Ta₃RhCo₄Ir₄ in P2/m, #10 / PET-OMat-S (machine-learned potential) / mean atomic volume: 13.8 Å³ per atom
C5H4Br2OS2 in C2/c / HSE06+D3(BJ) / theoretical bandgap energy: 3.67 eV
Ba₂PbS₃ in P3̄m1, #164, P3̄m1 ordered phase, 17% dissimilar pairs / HSE06 / relative energy taking the P3̄m1 atomic ordering with 33% unlike-species pairs as zero: 0.254 meV atom⁻¹
CsCr5Se8 in C2/m, at 1.5 GPa / PBEsol+DMFT / highest long-lived on-site d-electron moment in the paramagnetic (PM) phase: 3.192 μ_B / highest instantaneous on-site magnetic moment of the d electrons: 3.404 μ_B
Bi in Im-3m / LDA / theoretical bandgap energy: 0.00 eV [measured: Bi (phase not stated): band gap 0.8 eV (monolayer, planar honeycomb bonded to SiC(0001), topologically nontrivial gap)]
C₆H₄INO in P2₁, #4 / GAM / CBM effective mass: 2.97 m_e
delta-tungsten mononitride, uniaxial ε_[0001] = +4.5%, ε_⊥ = 0 / PBEsol / theoretical bandgap energy: 0.00 eV
Mo₃Pt₂Cu₃ in R32, #155 / WC / theoretical bandgap energy: 0.00 eV